DFT (PBEsol) gives SrTaNO2 (space group Ima2) (-3% biaxial strain in the (001) plane) an energy relative to the unstrained cell of 33.47 meV/atom and a mean in-plane stress, positive in tension of -13.27 GPa.

PET-OMat-S (machine-learned potential) gives RuNi2Pt2Pd (space group P4/mmm) a volume of 13.7 Å³/atom.

MACE-MPA-0 (machine-learned potential) gives Pd4Cd3Al (space group I4/mmm) a volume of 16.8 Å³/atom.

WC predicts that InRuO3 (space group Pnma) has a density of states within about 0.4 eV of the Fermi level of 0.612 states/eV per atom, a spin polarisation near the Fermi level of -21.51 % and a largest spin moment on one atom of 0.522 μB.

TM gives ZrSeTe (space group P1) a density of states within about 0.4 eV of the Fermi level of 0.208 states/eV per atom.

hybrid DFT (HSE06) gives MgBeMn2Te4 (space group Cm) a hole mass (harmonic mean over directions) of 0.559 m_e and a largest spin moment on one atom of 4.486 μB.

SCAN gives Nb2WSi3C6 (space group P3m1) (+6.75% shear strain between [11-20] and [0001]) (remark: doubtful: the average over energy may be far from the value at the Fermi level itself, and can even change the other way) a density of states within about 0.4 eV of the Fermi level of 0.351 states/eV per atom.

MACE-MPA-0 (machine-learned potential) predicts that Ca2Li4Zn3Ga (space group P-4m2) (remark: without LO-TO splitting) has a highest zone-center phonon frequency of 361 cm-1.

DFT (r2SCAN) predicts that BaMgAg2Al (space group I-4m2) has a lattice constant a of 4.528 Å, a lattice constant c of 12.19 Å, a density of 5.373 g/cm³, a mean distance to the nearest neighbour of 2.901 Å, a shortest distance from Ag to its first shell of neighbours of 2.742 Å and a longest distance from Ag to its first shell of neighbours of 3.003 Å.

DFT (r2SCAN) predicts that Cu4BeZnGe2Se6Te2 (space group Pm) (-1.6% biaxial strain in the (001) plane) has a longest distance from Cu to its first shell of neighbours of 2.524 Å and a strain normal to the (001) plane of 1.045 %.

LDA (VWN) gives AuCu3-type PuPt3 (remark: doubtful) a net magnetic moment of 1.09 μB/atom.

DFT (r2SCAN) predicts that WSiC2 (space group R3m) (+0.8% uniaxial strain along [1-100]) has a density of states within about 0.2 eV of the Fermi level of 0.389 states/eV per atom, a mean Fermi velocity of 3.490 10⁵ m/s, an energy relative to the unstrained cell of 0.819 meV/atom and a uniaxial stress, positive in tension of 2.899 GPa.

DFT (r2SCAN) gives VW (space group Cmmm) a formation energy of -0.07 eV/atom.

DFT (PBEsol) gives Ti4IrCo (space group P4/mmm) a density of states within about 0.2 eV of the Fermi level of 0.626 states/eV per atom and a spin polarisation near the Fermi level of 2.13 %.

SevenNet-0 (machine-learned potential) predicts that AgCuS (space group Cmcm) (-3% biaxial strain in the (001) plane, other dimensions held) has an energy relative to the unstrained cell of 17.96 meV/atom and a mean in-plane stress, positive in tension of -5.442 GPa.

hybrid DFT (HSE06) gives Ta2TiGe (space group Cmcm) (remark: without LO-TO splitting) a highest zone-center phonon frequency of 286 cm-1.

rev-vdW-DF2 gives ReTe2 (space group P-6m2) (on the lattice of WTe2) (remark: doubtful) a largest spin moment on one atom of 0.659 μB.

vdW-DF2 predicts that Rh4Co6NiRu (space group P-1) has a net magnetic moment of 0.83 μB/atom.

hybrid DFT (HSE06) predicts that GaAl5B2N8 (space group P3m1) has a volume of 9.4 Å³/atom.

MACE-MPA-0 (machine-learned potential) gives AgCu5P (space group P4/mmm) (+1.2% biaxial strain in the (100) plane) an energy relative to the unstrained cell of 1.390 meV/atom and a mean in-plane stress, positive in tension of 1.296 GPa.

SCAN gives MgAu2SnS4 (space group P-42m) a volume of 23.0 Å³/atom.

SevenNet-l3i5 (machine-learned potential) gives CuAgBiF8 (space group Cm) (-2.25% uniaxial strain along [100]) an energy relative to the unstrained cell of 0.472 meV/atom and a uniaxial stress, positive in tension of -0.430 GPa.

DFT (r2SCAN) gives RbGeCl3 (space group Pmn2_1) a formation energy of -1.41 eV/atom.

hybrid DFT (HSE06) gives TcPt3O6 (space group Cmmm) a bulk modulus of 258 GPa.

rev-vdW-DF2 gives LiO2Br (space group Cmcm) a mean electron effective mass of 1.14 m_e.

hybrid DFT (HSE06) gives PbGe3Te4 (space group Pm) a volume of 30.2 Å³/atom.

DFT (r2SCAN) gives Ba2LiAg3Al4 (space group P-4m2) (on the lattice of Ba2LiAg3Sn4) a calculated band gap of 0.00 eV.

MACE-MPA-0 (machine-learned potential) gives HfV2NiSi4 (space group Pm) a shear modulus (Hill average) of 46.36 GPa, a Young's modulus (Hill average) of 126.5 GPa, a Poisson's ratio (Hill average) of 0.365, a longitudinal speed of sound in a polycrystal of 5.643 km/s, a transverse speed of sound in a polycrystal of 2.604 km/s and an elastic Debye temperature of 364.9 K.

PET-MAD-S 1.6 (machine-learned potential) predicts that TiNb3CN3 (space group P3m1) (-3.6% uniaxial strain along [11-20], other dimensions held) has an energy relative to the unstrained cell of 17.59 meV/atom and a uniaxial stress, positive in tension of -14.85 GPa.

r2SCAN+rVV10 gives Sr3SiH2 (space group Cmcm) a hole mass (harmonic mean over directions) of 0.867 m_e.

DFT (r2SCAN) predicts that Rb2MgCdF6 (space group Fm-3m) (-2% biaxial strain in the (001) plane) has a volume of 14.7 Å³/atom.

MACE-MPA-0 (machine-learned potential) predicts that TaWMo2Co12 (space group P-6m2) (-1% biaxial strain in the (0001) plane) has an energy relative to the unstrained cell of 3.641 meV/atom and a mean in-plane stress, positive in tension of -5.103 GPa.